Relaxed structures from a DFT study of Cu on Al's site at the Al core of the 30° Shockley partial in AlSb (F-43m)

They can include metastable forms and reference structures, such as a clean host or a free molecule. Learned potentials proposed many of the starting structures, and made any amorphous part.

The defect in the dipole's cell (Al287CuSb288, charge +1, net moment 1 μB), relaxed in r2SCAN:
576
Lattice="23.3494 -21.4254 1.0394 22.1577 21.4254 -0.9375 0 0 17.4789" pbc="T T T"
Sb 13.61 10.25 -0.396
Al 16.151 11.134 -0.266
Al 31.295 11.136 -0.336
Sb 18.73 6.689 -0.207
Sb 26.311 6.67 -0.168
Al 21.259 7.567 -0.17
Al 28.826 7.555 -0.227
Sb 21.228 10.242 -0.194
Sb 28.79 10.226 -0.242
Al 23.753 11.125 -0.188
Sb 16.178 13.819 -0.249
Sb 23.752 13.801 -0.158
Al 18.718 14.702 -0.172
Al 26.271 14.688 -0.189
Sb 23.875 3.107 -0.075
Al 18.802 4.015 -0.13
Al 26.388 3.998 -0.097
Sb 18.785 17.381 -0.09
Sb 26.296 17.364 -0.11
Al 21.326 18.284 -0.058
Sb 14.119 -0.488 0.137
Sb 21.498 -0.449 0.073
Sb 29.247 -0.435 0.117
Al 24.011 0.436 0.064
Al 16.575 0.458 0.054
Al 31.806 0.497 0.09
Al 21.652 -3.12 0.194
Al 14.143 -3.17 0.298
Al 29.301 -3.111 0.29
Sb 31.909 -7.561 0.435
Al 11.685 -6.869 0.493
Al 34.434 -6.607 0.542
Sb 11.712 -4.239 0.502
Sb 34.456 -3.895 0.454
Sb 9.136 -7.635 0.634
Al 6.642 -3.154 0.762
Al 37.02 -3.044 0.846
Sb 6.694 -0.461 0.923
Al 4.244 0.485 1.031
Sb 44.897 -0.461 1.145
Sb 37.162 -0.369 1.21
Al 42.4 0.454 1.201
Sb 4.609 3.141 1.307
Al 7.178 4.009 1.388
Sb 7.238 6.689 1.494
Al 37.608 4.119 1.58
Sb 37.642 6.775 1.639
Al 9.789 7.544 1.705
Sb 12.441 3.072 1.826
Al 32.588 7.617 1.795
Sb 32.57 10.277 1.826
Al 12.342 11.167 1.766
Sb 35.168 3.178 1.864
Sb 14.911 6.683 1.873
Sb 17.427 10.252 1.933
Sb 10.435 -0.672 1.99
Al 14.969 4.005 1.958
Al 30.153 4.008 2.026
Sb 22.526 6.674 2.024
Sb 30.095 6.682 1.951
Al 17.447 7.572 1.964
Al 25.047 7.558 2.016
Sb 25.012 10.231 1.995
Al 19.961 11.133 1.988
Al 27.53 11.114 1.951
Sb 19.974 13.812 2.017
Sb 27.52 13.785 1.979
Al 22.504 14.699 2.037
Sb 20.078 3.117 2.079
Sb 27.652 3.107 2.092
Al 22.6 4.001 2.096
Sb 22.556 17.376 2.122
Al 25.082 18.281 2.102
Sb 25.313 -0.457 2.242
Al 27.825 0.437 2.216
Al 22.932 -17.385 2.337
Sb 17.735 -0.448 2.299
Al 12.82 0.445 2.254
Al 20.243 0.449 2.257
Sb 20.414 -18.292 2.365
Sb 22.999 -14.709 2.43
Al 25.526 -13.819 2.445
Sb 22.935 -4.01 2.386
Al 17.88 -3.122 2.408
Al 25.457 -3.128 2.398
Al 17.995 -13.789 2.489
Sb 17.987 -11.121 2.525
Sb 25.552 -11.141 2.482
Al 28.084 -10.256 2.534
Al 20.504 -10.239 2.478
Sb 20.476 -7.567 2.465
Sb 28.081 -7.574 2.513
Al 15.422 -6.706 2.546
Al 22.997 -6.683 2.453
Sb 15.379 -4.031 2.498
Sb 30.593 -3.994 2.513
Sb 32.972 -0.4 2.485
Cu 35.215 0.708 2.501
Al 30.615 -6.681 2.598
Al 10.399 -3.286 2.613
Al 33.135 -3.086 2.625
Sb 33.164 -11.184 2.696
Al 12.937 -10.289 2.665
Sb 12.922 -7.626 2.703
Sb 35.709 -7.559 2.749
Al 7.873 -6.761 2.834
Sb 7.885 -4.096 2.896
Al 38.252 -6.689 2.956
Sb 38.308 -3.999 3.022
Al 8.159 0.455 2.994
Al 40.872 -3.135 3.134
Sb 3.074 -0.462 3.224
Sb 41.096 -0.459 3.344
Al 0.581 0.46 3.281
Al 38.598 0.459 3.341
Sb 8.502 3.08 3.557
Sb 38.835 3.127 3.707
Al 36.369 7.614 3.843
Al 11.08 3.908 3.944
Sb 11.075 6.613 3.92
Al 33.849 4.175 3.955
Sb 33.832 6.816 3.984
Al 13.61 7.551 4.034
Sb 13.61 10.248 3.977
Al 31.309 11.134 4.033
Al 28.83 7.57 4.138
Sb 28.796 10.24 4.127
Al 16.145 11.146 4.103
Sb 16.163 13.837 4.12
Sb 16.258 3.114 4.185
Sb 31.404 3.12 4.209
Al 18.793 4.003 4.245
Sb 18.724 6.679 4.164
Sb 26.318 6.673 4.199
Al 21.255 7.563 4.201
Sb 21.229 10.24 4.175
Al 23.755 11.126 4.183
Sb 23.764 13.804 4.211
Al 18.707 14.707 4.2
Al 26.287 14.695 4.181
Sb 23.874 3.109 4.292
Al 26.384 3.999 4.269
Sb 18.761 17.387 4.286
Sb 26.34 17.375 4.256
Al 21.301 18.284 4.314
Sb 21.541 -0.452 4.431
Al 24.046 0.439 4.418
Sb 24.166 -18.289 4.52
Al 26.704 -17.387 4.54
Sb 28.969 -0.479 4.466
Al 16.411 0.449 4.452
Al 31.432 0.432 4.475
Al 19.176 -17.385 4.568
Sb 26.78 -14.711 4.635
Al 21.741 -13.815 4.623
Sb 24.257 -7.58 4.648
Sb 19.152 -4.017 4.589
Sb 26.727 -4.03 4.608
Al 21.663 -3.124 4.562
Sb 13.881 -0.47 4.563
Sb 19.224 -14.709 4.659
Al 29.32 -13.83 4.708
Sb 21.754 -11.14 4.661
Sb 29.355 -11.148 4.733
Al 16.722 -10.253 4.721
Al 24.278 -10.255 4.663
Sb 16.699 -7.584 4.715
Al 19.211 -6.69 4.653
Al 26.786 -6.702 4.682
Al 14.1 -3.141 4.672
Al 29.253 -3.139 4.659
Sb 14.214 -11.156 4.819
Sb 31.906 -7.573 4.807
Sb 34.474 -3.963 4.837
Al 31.895 -10.266 4.857
Al 11.626 -6.698 4.871
Al 34.444 -6.66 4.917
Sb 11.591 -4 4.886
Sb 9.131 -7.623 5.005
Al 6.709 -3.16 5.128
Al 37.031 -3.101 5.201
Sb 6.973 -0.477 5.234
Al 34.853 0.695 5.167
Al 4.442 0.452 5.363
Sb 44.788 -0.458 5.53
Sb 37.257 -0.42 5.493
Al 42.283 0.459 5.587
Sb 4.64 3.124 5.668
Al 7.197 3.999 5.739
Al 37.585 4.06 5.898
Sb 7.248 6.681 5.851
Sb 37.614 6.725 6.004
Sb 35.072 3.204 6.079
Al 9.795 7.542 6.068
Al 12.343 11.161 6.142
Sb 12.403 3.046 6.22
Sb 14.9 6.664 6.248
Al 32.581 7.617 6.205
Sb 32.569 10.277 6.209
Al 14.949 3.98 6.338
Sb 30.084 6.692 6.323
Al 17.438 7.563 6.333
Sb 17.423 10.246 6.296
Al 27.529 11.109 6.324
Sb 20.085 3.117 6.447
Al 30.131 4.022 6.375
Sb 22.529 6.673 6.393
Al 25.05 7.555 6.384
Sb 25.011 10.228 6.365
Al 19.959 11.129 6.355
Sb 19.975 13.808 6.379
Sb 27.515 13.779 6.356
Al 22.505 14.699 6.4
Sb 27.636 3.107 6.466
Al 22.605 4 6.468
Sb 22.562 17.377 6.477
Al 25.088 18.285 6.455
Sb 17.765 -0.454 6.602
Sb 25.256 -0.466 6.645
Sb 32.872 -0.43 6.585
Al 20.265 0.447 6.592
Al 27.748 0.437 6.641
Sb 20.386 -18.295 6.748
Al 22.912 -17.388 6.714
Sb 22.987 -14.713 6.802
Al 25.514 -13.818 6.818
Sb 20.465 -7.578 6.842
Al 22.986 -6.693 6.828
Sb 15.381 -4.038 6.839
Sb 22.922 -4.02 6.763
Al 17.882 -3.126 6.763
Al 25.442 -3.136 6.775
Al 12.671 0.427 6.808
Al 17.969 -13.811 6.855
Sb 17.973 -11.139 6.899
Sb 25.544 -11.142 6.852
Al 20.491 -10.251 6.851
Al 28.078 -10.261 6.908
Sb 28.073 -7.582 6.882
Al 15.427 -6.712 6.901
Sb 30.571 -4.01 6.876
Al 33.103 -3.089 6.935
Al 12.935 -10.293 7.004
Sb 12.925 -7.632 6.999
Al 30.608 -6.692 6.968
Sb 33.166 -11.187 7.065
Sb 35.71 -7.569 7.135
Al 7.869 -6.772 7.215
Al 10.375 -3.283 7.189
Al 38.246 -6.677 7.337
Sb 7.865 -4.111 7.303
Sb 38.286 -3.983 7.423
Al 40.847 -3.121 7.512
Sb 3.11 -0.454 7.511
Al 8.004 0.482 7.549
Al 0.609 0.46 7.584
Sb 40.947 -0.434 7.737
Sb 10.373 -0.665 7.806
Al 38.414 0.506 7.839
Sb 8.465 3.11 7.949
Sb 38.753 3.159 8.096
Al 36.361 7.609 8.212
Al 11.057 3.924 8.326
Al 33.85 4.026 8.341
Sb 11.066 6.623 8.293
Sb 33.857 6.703 8.345
Sb 13.612 10.246 8.349
Al 13.606 7.551 8.406
Al 31.296 11.131 8.407
Sb 18.731 6.688 8.533
Al 28.823 7.557 8.52
Sb 21.228 10.241 8.545
Sb 28.79 10.227 8.501
Al 16.149 11.141 8.468
Sb 16.173 13.828 8.482
Sb 16.282 3.114 8.553
Sb 31.372 3.135 8.566
Al 18.806 4.014 8.613
Sb 26.31 6.669 8.575
Al 21.261 7.566 8.571
Al 23.754 11.123 8.554
Sb 23.752 13.8 8.581
Al 18.714 14.708 8.561
Al 26.271 14.687 8.552
Sb 18.778 17.388 8.638
Sb 26.296 17.362 8.628
Al 31.567 0.481 8.735
Sb 23.872 3.106 8.669
Al 26.384 3.997 8.651
Al 21.319 18.289 8.673
Sb 21.489 -0.452 8.819
Sb 29.076 -0.461 8.8
Al 23.999 0.435 8.816
Al 16.58 0.457 8.798
Sb 24.175 -18.292 8.878
Al 19.127 -17.391 8.94
Al 26.713 -17.39 8.895
Al 21.647 -3.124 8.935
Sb 14.124 -0.488 8.879
Sb 19.204 -14.716 9.029
Sb 26.784 -14.715 8.995
Al 21.726 -13.822 8.993
Sb 21.75 -11.146 9.031
Al 24.275 -10.257 9.035
Sb 24.26 -7.581 9.018
Al 19.195 -6.689 9.025
Sb 19.133 -4.014 8.962
Sb 26.734 -4.022 8.976
Al 14.144 -3.171 9.039
Al 29.26 -3.13 9.027
Al 29.326 -13.84 9.071
Sb 29.358 -11.156 9.101
Al 16.707 -10.257 9.092
Sb 16.68 -7.584 9.088
Al 26.788 -6.698 9.052
Sb 14.191 -11.146 9.187
Al 31.896 -10.266 9.226
Sb 31.906 -7.572 9.177
Al 11.686 -6.871 9.234
Sb 11.714 -4.24 9.243
Sb 34.454 -3.923 9.188
Al 34.436 -6.628 9.281
Sb 9.138 -7.639 9.375
Al 6.643 -3.156 9.502
Al 37.015 -3.062 9.621
Sb 6.694 -0.462 9.659
Al 4.244 0.484 9.763
Sb 44.852 -0.452 9.858
Al 42.34 0.456 9.898
Sb 37.16 -0.397 10.043
Sb 4.61 3.139 10.046
Al 7.179 4.009 10.128
Sb 7.238 6.688 10.233
Al 37.565 4.085 10.332
Sb 37.619 6.743 10.381
Al 9.79 7.544 10.445
Sb 35.066 3.246 10.546
Al 32.593 7.602 10.542
Al 12.341 11.168 10.508
Sb 12.442 3.072 10.567
Sb 14.912 6.683 10.615
Sb 32.574 10.265 10.565
Sb 10.435 -0.672 10.731
Al 14.97 4.005 10.699
Sb 30.097 6.678 10.695
Al 17.447 7.574 10.701
Sb 25.013 10.229 10.737
Sb 17.426 10.254 10.667
Al 19.96 11.136 10.725
Al 27.532 11.112 10.696
Sb 27.52 13.784 10.72
Sb 20.084 3.117 10.823
Sb 27.657 3.104 10.84
Al 22.607 4 10.845
Al 30.158 4.005 10.785
Sb 22.529 6.673 10.767
Al 25.051 7.555 10.762
Sb 19.971 13.815 10.751
Al 22.501 14.702 10.773
Al 25.078 18.283 10.837
Sb 32.731 -0.46 10.948
Sb 22.552 17.38 10.854
Sb 25.307 -0.46 10.997
Sb 17.742 -0.448 11.044
Al 12.82 0.445 10.994
Al 20.251 0.449 11.009
Al 27.815 0.433 10.984
Sb 20.384 -18.295 11.098
Al 22.91 -17.39 11.07
Sb 22.929 -4.014 11.128
Al 17.882 -3.122 11.149
Al 25.451 -3.131 11.143
Sb 22.987 -14.716 11.166
Al 17.972 -13.803 11.23
Al 25.517 -13.826 11.183
Sb 25.543 -11.149 11.221
Al 20.494 -10.247 11.218
Sb 20.47 -7.574 11.206
Al 22.99 -6.688 11.195
Sb 15.38 -4.032 11.238
Sb 30.56 -4.021 11.247
Sb 17.977 -11.133 11.264
Al 28.076 -10.266 11.274
Sb 28.068 -7.588 11.251
Al 15.422 -6.707 11.286
Al 30.6 -6.698 11.337
Al 33.084 -3.09 11.308
Sb 33.165 -11.185 11.437
Al 12.938 -10.294 11.406
Sb 12.924 -7.631 11.443
Al 10.399 -3.287 11.353
Al 35.055 0.712 11.373
Sb 35.712 -7.559 11.493
Al 7.875 -6.765 11.575
Sb 7.885 -4.099 11.636
Al 38.26 -6.699 11.702
Al 8.157 0.455 11.732
Sb 38.32 -4.018 11.775
Al 40.881 -3.139 11.876
Sb 3.065 -0.459 11.95
Al 0.569 0.461 11.994
Sb 41.147 -0.469 12.087
Al 38.654 0.411 12.167
Sb 8.502 3.08 12.297
Sb 38.805 3.106 12.456
Al 36.372 7.612 12.591
Al 11.079 3.909 12.684
Sb 11.075 6.613 12.66
Sb 33.838 6.811 12.738
Sb 13.609 10.251 12.719
Al 33.879 4.173 12.756
Al 13.608 7.553 12.775
Al 16.148 11.138 12.843
Al 31.316 11.123 12.775
Sb 16.259 3.114 12.925
Sb 18.723 6.681 12.903
Sb 26.328 6.668 12.945
Al 21.254 7.565 12.941
Al 28.842 7.562 12.889
Sb 21.227 10.242 12.913
Sb 28.801 10.234 12.87
Al 23.754 11.129 12.921
Sb 16.169 13.824 12.862
Sb 23.761 13.807 12.948
Al 18.709 14.702 12.94
Al 26.285 14.697 12.919
Sb 23.89 3.109 13.041
Sb 31.439 3.105 12.952
Al 18.793 4.005 12.985
Al 26.404 3.993 13.025
Sb 18.769 17.38 13.026
Sb 26.336 17.378 12.993
Al 21.306 18.283 13.053
Sb 24.16 -18.289 13.249
Sb 29.044 -0.462 13.212
Sb 21.562 -0.448 13.184
Al 16.41 0.449 13.192
Al 24.074 0.44 13.187
Al 31.543 0.416 13.175
Al 19.146 -17.391 13.305
Al 26.699 -17.386 13.274
Sb 19.157 -4.014 13.331
Sb 26.734 -4.023 13.349
Al 21.668 -3.12 13.306
Sb 13.88 -0.471 13.303
Sb 19.216 -14.714 13.396
Sb 26.78 -14.71 13.371
Al 21.734 -13.818 13.361
Al 29.32 -13.826 13.447
Sb 21.752 -11.141 13.4
Al 24.277 -10.253 13.402
Sb 24.26 -7.578 13.388
Al 19.213 -6.687 13.393
Al 26.789 -6.697 13.422
Al 14.1 -3.141 13.411
Al 29.26 -3.127 13.401
Sb 29.358 -11.143 13.472
Al 16.724 -10.251 13.462
Sb 16.701 -7.582 13.455
Sb 31.915 -7.56 13.543
Sb 34.481 -3.906 13.547
Sb 14.219 -11.159 13.56
Al 31.899 -10.256 13.596
Al 11.626 -6.699 13.609
Al 34.447 -6.613 13.643
Sb 11.591 -4.002 13.625
Sb 9.133 -7.631 13.745
Al 6.706 -3.159 13.865
Al 37.071 -3.098 13.964
Sb 6.964 -0.475 13.97
Al 35.138 0.711 13.996
Al 4.433 0.455 14.095
Sb 44.828 -0.46 14.266
Al 42.338 0.46 14.322
Sb 37.471 -0.473 14.391
Sb 4.636 3.126 14.402
Al 7.194 4.001 14.476
Sb 7.248 6.684 14.59
Al 37.621 4.083 14.67
Sb 37.64 6.744 14.751
Al 9.794 7.546 14.807
Sb 35.137 3.231 14.884
Al 12.339 11.177 14.878
Sb 12.401 3.047 14.959
Sb 14.899 6.665 14.987
Al 32.597 7.608 14.961
Sb 17.424 10.243 15.038
Sb 32.575 10.27 14.957
Al 14.947 3.981 15.077
Al 30.182 3.999 15.13
Sb 22.529 6.676 15.131
Sb 30.103 6.675 15.07
Al 17.437 7.562 15.072
Al 25.051 7.557 15.122
Sb 25.011 10.23 15.102
Al 19.959 11.128 15.095
Al 27.53 11.11 15.062
Sb 19.977 13.806 15.121
Sb 27.514 13.78 15.093
Al 22.506 14.699 15.14
Sb 20.085 3.119 15.186
Sb 27.676 3.104 15.22
Al 22.607 4.003 15.206
Sb 22.563 17.377 15.218
Al 25.088 18.286 15.195
Sb 17.765 -0.453 15.341
Sb 33.016 -0.378 15.32
Al 20.265 0.45 15.331
Al 22.914 -17.383 15.446
Sb 25.336 -0.452 15.405
Al 27.859 0.436 15.416
Sb 20.392 -18.289 15.474
Sb 22.992 -14.708 15.537
Sb 22.938 -4.008 15.505
Al 17.882 -3.125 15.502
Al 25.462 -3.125 15.519
Al 12.667 0.427 15.545
Al 17.987 -13.795 15.597
Al 25.519 -13.812 15.555
Sb 17.985 -11.126 15.639
Sb 25.551 -11.135 15.59
Al 28.084 -10.25 15.646
Al 20.502 -10.24 15.591
Sb 20.476 -7.567 15.582
Sb 28.085 -7.57 15.619
Al 15.428 -6.71 15.64
Al 22.997 -6.682 15.569
Sb 15.382 -4.037 15.578
Sb 30.599 -3.989 15.609
Al 12.938 -10.291 15.741
Sb 12.926 -7.63 15.738
Al 30.619 -6.672 15.702
Al 33.129 -3.04 15.666
Sb 33.166 -11.181 15.804
Sb 35.704 -7.547 15.867
Al 10.373 -3.282 15.927
Al 7.868 -6.772 15.95
Sb 7.862 -4.11 16.04
Al 38.254 -6.699 16.083
Sb 38.309 -4.016 16.17
Al 40.867 -3.131 16.259
Sb 3.119 -0.454 16.254
Al 0.621 0.463 16.331
Al 7.998 0.483 16.287
Sb 10.368 -0.665 16.543
Sb 41.1 -0.456 16.506
Al 38.605 0.477 16.632
Sb 8.462 3.111 16.687
Sb 38.813 3.157 16.847
Sb 11.065 6.624 17.031
Al 36.374 7.625 16.951
Al 11.055 3.924 17.065
Al 33.939 4.019 17.146
Sb 33.882 6.703 17.109
Al 13.604 7.554 17.143
Sb 16.279 3.115 17.29
Sb 31.446 3.136 17.333
Sb 24.177 -18.287 17.613
Al 26.715 -17.387 17.633
Al 19.164 -17.38 17.683
Sb 26.787 -14.711 17.732
Al 21.745 -13.811 17.733
Sb 19.137 -4.01 17.7
Sb 26.765 -4.001 17.718
Sb 19.228 -14.703 17.769
Al 29.328 -13.836 17.81
Sb 21.764 -11.134 17.77
Sb 29.361 -11.15 17.839
Al 16.715 -10.249 17.831
Al 24.287 -10.244 17.774
Sb 16.684 -7.577 17.827
Sb 24.276 -7.567 17.757
Al 19.2 -6.684 17.763
Al 26.806 -6.68 17.791
Sb 14.198 -11.131 17.927
Al 31.898 -10.258 17.965
